crystal	symmetry	system	theory	remark	ΔE_overall per atom removed [eV]
bulk MgF2	P42/mnm	etch reaction MgF2(s) + THF(g) → MgF2(THF)(g)	RPBE//r2SCAN+rVV10	only r2SCAN+rVV10 has a lab check's verdict	2.07
(100) surface of β-ZrF₄	-	reaction Zr* + 4 F* + 4 CH3COOH(g) → Zr vacancy + Zr(CH3COO)4(g) + 4 HF(g) at a top Zr atom (originally bonded to 6 F), 1.54 nm² cell	HSE06-D3(BJ)//r2SCAN+rVV10	r2SCAN+rVV10 missed its lab check on which materials etch	3.60
(100) surface of β-ZrF₄	-	reaction Zr* + 4 F* + Hacnac(g) → Zr vacancy + ZrF3(acnac)(g) + HF(g) (acnac = 4-iminopent-2-en-2-olate) at a top Zr atom (originally bonded to 6 F), 1.54 nm² cell	HSE06-D3(BJ)//r2SCAN+rVV10	r2SCAN+rVV10 missed its lab check on which materials etch	2.93
fluorinated α-Al2O3(0001), with 10.2 F per nm²	-	reaction Al* + 3 F* + 2 Hdmae(g) → Al vacancy + AlF(dmae)2(g) + 2 HF(g) (dmae = 2-dimethylaminoethoxide) at a top Al atom (originally bonded to 3 F and 3 O), in a rebuilt form of the surface, 1.37 nm² cell	r2SCAN+rVV10	this method missed its lab check on which materials etch; the surface has many rebuilt forms, and lower ones may exist	3.72
pristine CaO(100) surface	-	reaction Ca* + 2 Hhfac(g) → Ca vacancy holding 2 H + Ca(hfac)2(g) at a top Ca atom (originally bonded to 5 O), 1.37 nm² cell	rev-vdW-DF2//r2SCAN+rVV10	r2SCAN+rVV10 missed its lab check on which materials etch	-0.94
amorphous HfOF2	-	reaction Hf* + 4 F* + 2 HCOOH(g) → Hf vacancy + HfF2(HCOO)2(g) + 2 HF(g) at a top Hf atom (originally bonded to 6 F), 1.39 nm² cell	HSE06-D3(BJ)//r2SCAN+rVV10	r2SCAN+rVV10 missed its lab check on which materials etch; one site of one small amorphous model	2.88
BaF₂ (bulk)	Fm-3m	etch reaction BaF2(s) + HCl(g) → BaFCl(g) + HF(g)	HSE06-D3(BJ)//r2SCAN+rVV10	only r2SCAN+rVV10 has a lab check's verdict	3.67
ScF₃ (bulk)	Pm-3m	etch reaction ScF3(s) + 2 CH3SH(g) → ScF(SCH3)2(g) + 2 HF(g)	r2SCAN+rVV10	-	5.59
six-coordinate site of α-AlF₃(011̄2)	-	reaction Al* + 3 F* + C2H6(g) → Al vacancy + AlF2(C2H5)(g) + HF(g) at a top Al atom (originally bonded to 6 F), 1.92 nm² cell	rev-vdW-DF2//r2SCAN+rVV10	r2SCAN+rVV10 missed its lab check on which materials etch	6.57
NiF₂ (110) surface	-	reaction Ni* + 2 F* + H2(g) → Ni vacancy + NiHF(g) + HF(g) at a top Ni atom (originally bonded to 5 F), 1.20 nm² cell	ωB97M-V//r2SCAN+rVV10	r2SCAN+rVV10 missed its lab check on which materials etch; a structure isn't fully relaxed	6.46
LaCl₃ (bulk)	P63/m	etch reaction LaCl3(s) + 2 HI(g) → LaClI2(g) + 2 HCl(g)	ωB97M-V//r2SCAN+rVV10	only r2SCAN+rVV10 has a lab check's verdict	3.87
CaF₂ (111) surface	-	reaction Ca* + 2 F* + 2 H(Me2amd)(g) → Ca vacancy + Ca(Me2amd)2(g) + 2 HF(g) (Me2amd = N,N'-dimethylacetamidinate) at a top Ca atom (originally bonded to 7 F), 1.52 nm² cell	r2SCAN+rVV10	this method missed its lab check on which materials etch	7.20
InF3(01-12)	-	reaction In* + 3 F* + 3 H2O(g) → In vacancy + In(OH)3(g) + 3 HF(g) at a top In atom (originally bonded to 6 F), 1.17 nm² cell	r2SCAN+rVV10	this method missed its lab check on which materials etch	5.97
CuCl2(001)	-	reaction Cu* + 2 Cl* + 2 PEt3(g) → Cu vacancy + CuCl2(PEt3)2(g) at a top Cu atom (originally bonded to 4 Cl), 1.67 nm² cell	HSE06-D3(BJ)//r2SCAN+rVV10	not checked against measurements; a lower magnetic state may exist; its electronic state is in doubt	0.51
(110) facet of α-PdCl₂	-	reaction Pd* + 2 Cl* + HNMe2(g) → Pd vacancy + PdCl(NMe2)(g) + HCl(g) at a top Pd atom (originally bonded to 4 Cl), 1.55 nm² cell	RPBE//r2SCAN+rVV10	r2SCAN+rVV10 missed its lab check on which materials etch; another spin state is close in energy	2.52
SnF4(001)	-	reaction Sn* + 4 F* + 2 CH3COOH(g) → Sn vacancy + SnF2(CH3COO)2(g) + 2 HF(g) at a top Sn atom (originally bonded to 6 F), 1.65 nm² cell	rev-vdW-DF2//r2SCAN+rVV10	r2SCAN+rVV10 missed its lab check on which materials etch	2.65